[rev-vdW-DF2//r2SCAN+rVV10] NiF₂(110) facet, reaction Ni* + 2 F* + 2 NH3(g) → Ni vacancy + NiF2(NH3)2(g) at a top Ni atom (originally bonded to 5 F), periodic surface cell, 1.20 nm² in area (remark: not checked against measurements; a structure isn't fully relaxed; another spin state is close in energy; its electronic state is in doubt): overall reaction energy per atom removed = 1.50 eV
[rev-vdW-DF2//r2SCAN+rVV10] fluorinated α-Al₂O₃ (0001) surface with an F coverage of 10.2 nm⁻², reaction Al* + 3 F* + NMe3(g) → Al vacancy + AlF3(NMe3)(g) at a top Al atom (originally bonded to 3 F and 3 O), for a reconstructed variant of the surface, lateral cell area 1.37 nm² (remark: not checked against measurements; the surface has many rebuilt forms, and lower ones may exist): overall reaction energy per atom removed = 2.18 eV
[r2SCAN+rVV10] sixfold-coordinated site on GaF₃(011̄2), reaction Ga* + 3 F* + 3 Si(CH3)3(OCH3)(g) → Ga vacancy + Ga(OCH3)3(g) + 3 SiF(CH3)3(g) at a top Ga atom (originally bonded to 6 F), periodic surface cell, 2.01 nm² in area (remark: this method missed its lab check on which materials etch): overall reaction energy per atom removed = 3.84 eV
[r2SCAN+rVV10] β-ZrF4(100) with one added ZrF4 unit, reaction Zr* + 4 F* + 2 H2O(g) → ZrF2(OH)2(g) + 2 HF(g) at the added Zr atom (originally bonded to 6 F), 1.54 nm² cell (remark: this method missed its lab check on which materials etch): overall reaction energy per atom removed = 3.13 eV
[HSE06-D3(BJ)//r2SCAN+rVV10] NiCl₂(101̄4) with one added NiCl₂ unit, reaction Ni* + 2 Cl* + 2 HNMe2(g) → Ni(NMe2)2(g) + 2 HCl(g) at the added Ni atom (originally bonded to 4 Cl), periodic surface cell, 1.44 nm² in area (remark: r2SCAN+rVV10 missed its lab check on which materials etch; its electronic state is in doubt): overall reaction energy per atom removed = 3.50 eV
[rev-vdW-DF2//r2SCAN+rVV10] HfF₄ bulk (space group C2/c), etch reaction HfF4(s) + 3 Htfac(g) → HfF(tfac)3(g) + 3 HF(g) (tfac = trifluoroacetylacetonate) (remark: only r2SCAN+rVV10 has a lab check's verdict): overall reaction energy per atom removed = 1.85 eV
[rev-vdW-DF2//r2SCAN+rVV10] alpha-PdCl₂(110), reaction Pd* + 2 Cl* + 2 PEt3(g) → Pd vacancy + PdCl2(PEt3)2(g) at a top Pd atom (originally bonded to 4 Cl), periodic surface cell, 1.55 nm² in area (remark: not checked against measurements): overall reaction energy per atom removed = -0.39 eV
[RPBE//r2SCAN+rVV10] F-terminated m-ZrO₂(1̄11) (18.0 F nm⁻²), reaction Zr* + 4 F* + Zn(C2H5)2(g) → Zr vacancy + ZrF3(C2H5)(g) + ZnF(C2H5)(g) at a top Zr atom (originally bonded to 6 F; already out on the surface, 6.4 Å from its lattice site), for a reconstructed variant of the surface, lateral cell area 1.33 nm² (remark: r2SCAN+rVV10 missed its lab check on which materials etch; the surface has many rebuilt forms, and lower ones may exist; the surface is metastable, as it has a lower form): overall reaction energy per atom removed = 2.04 eV
[rev-vdW-DF2//r2SCAN+rVV10] ZnF2(101), reaction Zn* + 2 F* + 2 CH4(g) → Zn vacancy + Zn(CH3)2(g) + 2 HF(g) at a top Zn atom (originally bonded to 5 F), 1.32 nm² cell (remark: r2SCAN+rVV10 missed its lab check on which materials etch): overall reaction energy per atom removed = 4.68 eV
[HSE06-D3(BJ)//r2SCAN+rVV10] surface-fluorinated rutile-type SnO₂(110) with an areal F density of 9.3 nm⁻², reaction Sn* + 4 F* + 3 C2H6(g) → Sn vacancy + SnF(C2H5)3(g) + 3 HF(g) at a top Sn atom (originally bonded to 5 O and 1 F), periodic surface cell, 1.29 nm² in area (remark: r2SCAN+rVV10 missed its lab check on which materials etch; sensitive to the slab's thickness): overall reaction energy per atom removed = 7.53 eV
[rev-vdW-DF2//r2SCAN+rVV10] α-AlF₃(011̄2) plus one AlF₃ unit, reaction Al* + 3 F* + iPrOH(g) → AlF2(OiPr)(g) + HF(g) at the added Al atom (originally bonded to 5 F), periodic surface cell, 1.92 nm² in area (remark: r2SCAN+rVV10 missed its lab check on which materials etch): overall reaction energy per atom removed = 3.30 eV
[r2SCAN+rVV10] LaCl₃(101̄0) facet, reaction La* + 3 Cl* + HBr(g) → La vacancy + LaCl2Br(g) + HCl(g) at a top La atom (originally bonded to 8 Cl), periodic surface cell, 1.96 nm² in area (remark: this method missed its lab check on which materials etch): overall reaction energy per atom removed = 4.87 eV
[HSE06-D3(BJ)//r2SCAN+rVV10] fluorinated anatase TiO₂(101) at 10.3 F/nm², reaction Ti* + 4 F* + 4 SiI4(g) → Ti vacancy + TiI4(g) + 4 SiFI3(g) at a top Ti atom (originally bonded to 4 O and 2 F), periodic surface cell, 1.16 nm² in area (remark: r2SCAN+rVV10 missed its lab check on which materials etch): overall reaction energy per atom removed = 2.91 eV
[rev-vdW-DF2//r2SCAN+rVV10] CaF₂(111) facet, reaction Ca* + 2 F* + 2 CH3OH(g) → Ca vacancy + Ca(OCH3)2(g) + 2 HF(g) at a top Ca atom (originally bonded to 7 F), periodic surface cell, 1.52 nm² in area (remark: r2SCAN+rVV10 missed its lab check on which materials etch): overall reaction energy per atom removed = 7.22 eV
[RPBE//r2SCAN+rVV10] bulk ZnCl2 (space group Pna21), etch reaction ZnCl2(s) + 2 SMe2(g) → ZnCl2(SMe2)2(g) (remark: only r2SCAN+rVV10 has a lab check's verdict): overall reaction energy per atom removed = -0.36 eV
[r2SCAN+rVV10] SnF₄(001) facet, reaction Sn* + 4 F* + DME(g) → Sn vacancy + SnF4(DME)(g) (DME = 1,2-dimethoxyethane) at a top Sn atom (originally bonded to 6 F), periodic surface cell, 1.65 nm² in area (remark: not checked against measurements): overall reaction energy per atom removed = 2.87 eV
[RPBE//r2SCAN+rVV10] SrF₂ bulk (space group Fm-3m), etch reaction SrF2(s) + Hdmae(g) → SrF(dmae)(g) + HF(g) (dmae = 2-dimethylaminoethoxide) (remark: only r2SCAN+rVV10 has a lab check's verdict): overall reaction energy per atom removed = 3.80 eV
[r2SCAN+rVV10] GeO₂ bulk (space group P42/mnm), etch reaction GeO2(s) + 4 Hhfac(g) → Ge(hfac)4(g) + 2 H2O(g): overall reaction energy per atom removed = 1.16 eV
[RPBE//r2SCAN+rVV10] InF₃(011̄2) facet, reaction In* + 3 F* + THF(g) → In vacancy + InF3(THF)(g) at a top In atom (originally bonded to 6 F), periodic surface cell, 1.17 nm² in area (remark: not checked against measurements): overall reaction energy per atom removed = 2.47 eV
[RPBE//r2SCAN+rVV10] bulk PbF2 (space group Fm-3m), etch reaction PbF2(s) + HCOOH(g) → PbF(HCOO)(g) + HF(g) (remark: only r2SCAN+rVV10 has a lab check's verdict): overall reaction energy per atom removed = 1.29 eV
[rev-vdW-DF2//r2SCAN+rVV10] Ni(111) (one adatom), reaction Ni* + 2 CH3COOH(g) → Ni(CH3COO)2(g) + H2(g) at the added Ni atom (originally bonded to 3 Ni), periodic surface cell, 1.30 nm² in area (remark: not checked against measurements; a structure isn't fully relaxed; another spin state is close in energy): overall reaction energy per atom removed = 0.23 eV
[rev-vdW-DF2//r2SCAN+rVV10] fluorinated bixbyite In2O3(111), with 3.4 F per nm², reaction In* + 3 F* + Htfac(g) → In vacancy + InF2(tfac)(g) + HF(g) (tfac = trifluoroacetylacetonate) at a top In atom (originally bonded to 3 O and 3 F), 1.78 nm² cell (remark: r2SCAN+rVV10 missed its lab check on which materials etch): overall reaction energy per atom removed = 4.86 eV
[r2SCAN+rVV10] ScF₃ bulk (space group Pm-3m), etch reaction ScF3(s) + Htfac(g) → ScF2(tfac)(g) + HF(g) (tfac = trifluoroacetylacetonate): overall reaction energy per atom removed = 2.94 eV
[r2SCAN+rVV10] CuI(110) facet, reaction Cu* + I* + 2 PMe3(g) → Cu vacancy + CuI(PMe3)2(g) at a top Cu atom (originally bonded to 3 I), periodic surface cell, 1.52 nm² in area (remark: not checked against measurements; includes a rearrangement of the surface; the vacancy's form may be peculiar to r2SCAN+rVV10): overall reaction energy per atom removed = 0.15 eV
[ωB97M-V//r2SCAN+rVV10] pristine (0001) facet of h-La₂O₃, reaction La* + 3 HCl(g) + 2 pyridine(g) → La vacancy holding 3 H + LaCl3(py)2(g) (py = pyridine) at a top La atom (originally bonded to 6 O), periodic surface cell, 1.20 nm² in area (remark: not checked against measurements): overall reaction energy per atom removed = -3.47 eV
[ωB97M-V//r2SCAN+rVV10] amorphous HfOF2, reaction Hf* + 4 F* + 2 NH3(g) → Hf vacancy + HfF4(NH3)2(g) at a top Hf atom (originally bonded to 6 F), 1.39 nm² cell (remark: not checked against measurements; one site of one small amorphous model): overall reaction energy per atom removed = 1.03 eV
[RPBE//r2SCAN+rVV10] LaF₃(0001) facet, reaction La* + 3 F* + 3 NH3(g) → La vacancy + La(NH2)3(g) + 3 HF(g) at a top La atom (originally bonded to 9 F), periodic surface cell, 1.33 nm² in area (remark: r2SCAN+rVV10 missed its lab check on which materials etch): overall reaction energy per atom removed = 7.74 eV
[HSE06-D3(BJ)//r2SCAN+rVV10] MnCl₂ bulk (space group R-3m), etch reaction MnCl2(s) + 2 CNCH3(g) → MnCl2(CNCH3)2(g) (remark: only r2SCAN+rVV10 has a lab check's verdict): overall reaction energy per atom removed = 0.68 eV
[r2SCAN+rVV10] Fe(110) (one adatom), reaction Fe* + 2 HCl(g) + 2 pyridine(g) → FeCl2(py)2(g) + H2(g) (py = pyridine) at the added Fe atom (originally bonded to 4 Fe), periodic surface cell, 1.44 nm² in area (remark: not checked against measurements): overall reaction energy per atom removed = -2.64 eV
[RPBE//r2SCAN+rVV10] CuCl(110) facet, reaction Cu* + Cl* + 2 PMe3(g) → Cu vacancy + CuCl(PMe3)2(g) at a top Cu atom (originally bonded to 3 Cl), periodic surface cell, 1.60 nm² in area (remark: not checked against measurements; the whole slab distorted, so it may not be the real surface): overall reaction energy per atom removed = -0.94 eV
[RPBE//r2SCAN+rVV10] clean MgO(100) surface, reaction Mg* + 2 HCl(g) + THF(g) → Mg vacancy holding 2 H + MgCl2(THF)(g) at a top Mg atom (originally bonded to 5 O), periodic surface cell, 1.41 nm² in area (remark: not checked against measurements): overall reaction energy per atom removed = -0.15 eV
[RPBE//r2SCAN+rVV10] CoCl₂(101̄4) facet, reaction Co* + 2 Cl* + 2 N2H4(g) → Co vacancy + CoCl2(N2H4)2(g) at a top Co atom (originally bonded to 5 Cl), periodic surface cell, 1.49 nm² in area (remark: not checked against measurements; another spin state is close in energy; its electronic state is in doubt): overall reaction energy per atom removed = -0.85 eV